Calculated properties

Q: What does DFT-LDA give for the (001) surface of theta-Al2O3 [C2/m] (22.0 Å film)?
A: The CBM depth below vacuum is 4.19 eV.
Experimentally, Al2O3 (amorphous) has an electron affinity of 3 eV.

Task: estimate the GGA-PBEsol result for a gold dopant on a platinum site in AgPtCu [P3m1] (25% Au).
Answer: D(E) averaged from about 0.4 eV below to about 0.4 eV above EF 0.399 states/eV per atom